DFT results

CdIn5Ga4 (P4/mmm) | r2SCAN meta-GGA | n(Cd 4d) per atom summed over filled states 10 | barycentre of the filled part of the Cd 4d band referenced to the Fermi energy -9.28 eV | n(In 5s) per atom summed over filled states 1.2 | barycentre of the filled part of the In 5s band referenced to the Fermi energy -4.69 eV | n(In 5p) per atom summed over filled states 1.8 | barycentre of the filled part of the In 5p band referenced to the Fermi energy -3.94 eV
La5Zn3 (P4/mmm) | r2SCAN meta-GGA | normalized volume derivative of the magnetic moment, (V/M)(dM/dV) 1.26 | bulk modulus under hydrostatic loading 37.0 GPa
tetragonal Ba2Ga4SnGe3 (P-4m2) | r2SCAN meta-GGA | n(Ba 5p) per atom summed over filled states 5.9 | barycentre of the filled part of the Ba 5p band referenced to the Fermi energy -14.24 eV | n(Ga 4s) per atom summed over filled states 1.3 | barycentre of the filled part of the Ga 4s band referenced to the Fermi energy -6.43 eV | n(Ga 4p) per atom summed over filled states 2.1 | barycentre of the filled part of the Ga 4p band referenced to the Fermi energy -3.98 eV
Mg5Ga (Cmmm) | r2SCAN meta-GGA | formation energy per atom -0.04 eV/atom
Sc(SO4)Cl (P4/nmm) | r2SCAN meta-GGA | n(O 2p) per atom summed over filled states 4.9 | occupied O 2p band centre relative to the VBM -2.96 eV
tetragonal GaTh5Se4 (I4/m) | r2SCAN+rVV10 | Bader volume averaged over Ga sites 29.4 Å^3 | Bader volume averaged over Th sites 24.6 Å^3 | Bader volume averaged over Se sites 28.3 Å^3
orthorhombic zirconium oxysulfate (Pnma) | r2SCAN meta-GGA | electron m* (∥ b) 0.46 m_e | effective mass of electrons along the crystallographic c axis 9.1 m_e | electron effective mass along [100] 10 m_e
EuHgSnS4 (Ama2) | r2SCAN+rVV10 shifted to the HSE06 gap | na(589 nm) 2.30 | refractive index along the b axis at 589 nm 2.43 | nc(589 nm) 2.83
rhombohedral Gd6NpO12 (R-3) | r2SCAN+U | n(Gd 5d) per atom summed over filled states 1.2 | occupied Gd 5d band centre relative to the VBM -2.29 eV | n(Gd 4f) per atom summed over filled states 7.1 | occupied Gd 4f band centre relative to the VBM -2.07 eV | n(Np 6d) per atom summed over filled states 1.7 | occupied Np 6d band centre relative to the VBM -3.51 eV
ZrRhPdAl (I-4m2) | r2SCAN meta-GGA | zirconium electric field gradient (Vzz) 0.36 ×10²¹ V/m² | EFG asymmetry parameter η at the Zr site 0.00 | magnitude of e²qQ/h at the Zr site 1.51 MHz | highest Zr NQR frequency 0.454 MHz | rhodium electric field gradient (Vzz) -6.28 ×10²¹ V/m² | EFG asymmetry parameter η at the Rh site 0.00
GdWO4I (C2/m) | r2SCAN meta-GGA | E above hull 25 meV per atom | E_coh per atom 6.10 eV/atom | ρ 6.52 g/cm^3 | spin-orbit-corrected formation energy per atom -2.568 eV/atom
LaRhGeSi (P21/m) | r2SCAN meta-GGA | reflectivity at 450 nm 45 % | reflectivity at 550 nm 46 % | reflectivity at 633 nm 47 % | reflectivity at 650 nm 48 %
monoclinic Y4InAsTe2 (P2/m) | r2SCAN+rVV10 | formation energy per atom -1.40 eV/atom
tetragonal Ti2NbIr (P42/mmc) | r2SCAN meta-GGA | hyperbolic window width 0.00 eV | interband ε2 averaged over 800–2500 nm 50
tetragonal MnGaNbO6 (P42nm) | r2SCAN+U | elastic modulus c11 294 GPa | elastic modulus c12 198 GPa | elastic modulus c13 160 GPa | elastic modulus c33 467 GPa | elastic modulus c44 120 GPa | elastic modulus c66 211 GPa
orthorhombic Sr2NiPdIn4 (Amm2) | r2SCAN meta-GGA | ε2 at 0.5 eV excluding the intraband (Drude) term 53 | ε2 at 0.75 eV excluding the intraband (Drude) term 37 | ε2 at 1 eV excluding the intraband (Drude) term 34 | ε2 at 1.25 eV excluding the intraband (Drude) term 22 | ε2 at 1.5 eV excluding the intraband (Drude) term 18 | ε2 at 2 eV excluding the intraband (Drude) term 15
La2Cu2Ga (Cmmm) | r2SCAN meta-GGA | nearest-neighbour Cu–Cu distance 2.54 Å | Cu–Ga nearest-neighbor distance 2.83 Å | La–Cu nearest-neighbor distance 3.08 Å
monoclinic Ca2Si5N8 (P21) | r2SCAN meta-GGA | bulk modulus K 147 GPa
triclinic C15H11NO2 (P-1) | r2SCAN+rVV10 | Bader volume averaged over C sites 10.0 Å^3 | Bader volume averaged over H sites 6.5 Å^3 | Bader volume averaged over O sites 18.3 Å^3 | Bader volume averaged over N sites 11.0 Å^3
tetragonal LaNiAuGe2 (P4/nmm) | r2SCAN meta-GGA | N(EF) with SOC 0.36 per eV per atom
monoclinic La3RuSi3 (C2/m) | r2SCAN meta-GGA | Bader volume averaged over La sites 24.6 Å^3 | Bader volume averaged over Ru sites 21.8 Å^3 | Bader volume averaged over Si sites 23.6 Å^3
monoclinic Pd8Cu2Al (C2/m) | r2SCAN meta-GGA | density of states at the Fermi level 0.80 per eV per atom
orthorhombic KNa2LiBr4 (Cmcm) | r2SCAN+rVV10 | potassium electric field gradient (Vzz) 0.30 ×10²¹ V/m² | EFG asymmetry parameter η at the K site 0.97 | magnitude of e²qQ/h at the K site 0.431 MHz | highest K NQR frequency 0.247 MHz | sodium electric field gradient (Vzz) 0.27 ×10²¹ V/m² | EFG asymmetry parameter η at the Na site 0.22
cubic ScTiNi4 (F-43m) | r2SCAN meta-GGA | CIE L* 85 | CIELAB a* 4 | yellowness (b*) 7 | chroma (C*ab) 8